Si, complex formed by Te on a lattice site and the C interstitial, net spin 0 μB at charge +2 and 1 μB at charge +1; DD-r2SCAN (remark: such values missed their lab check); vertical PL energy, conduction band electron captured by the defect at q = +2 0.55 eV; optical ionization energy (vertical) for hole detrapping from charge +2 0.60 eV
monoclinic HfO2, complex formed by a Ti-on-Hf substitution and the N interstitial, net spin 0 μB at charge +1 and 1 μB at charge 0, in a metastable form at charge 0; DD-r2SCAN (remark: one charge is never the lowest (negative U); the host also self-traps holes; such values missed their lab check); vertical emission energy for radiative capture of a hole by the defect in charge state 0 2.90 eV; optical ionization energy (vertical) for hole detrapping from charge +1 4.88 eV
HfZrO4 [Pc], vacancy of O next to interstitial H, on the O site with 2 Hf + 1 Zr neighbours at a mean 2.11 Å, net spin 1 μB at charge +2 and 0 μB at charge +1, in a metastable form at charge +1; DD-r2SCAN (remark: one charge is never the lowest (negative U); the pair isn't bound at some charges; such values missed their lab check); vertical PL energy, conduction band electron captured by the defect at q = +2 0.92 eV; vertical absorption energy for exciting an electron from the defect at charge +1 to the conduction band 2.79 eV
3C-SiC, Cu-on-Si substitution, net spin 3 μB at charge 0 and 2 μB at charge -1; r2SCAN meta-GGA (remark: the spin is unsure; such energies were too low in their lab check); vertical PL energy, conduction band electron captured by the defect at q = 0 0.40 eV; vertical absorption energy for exciting an electron from the defect at charge -1 to the conduction band 0.88 eV; vertical emission energy for radiative capture of a hole by the defect in charge state -1 0.85 eV; optical ionization energy (vertical) for hole detrapping from charge 0 1.32 eV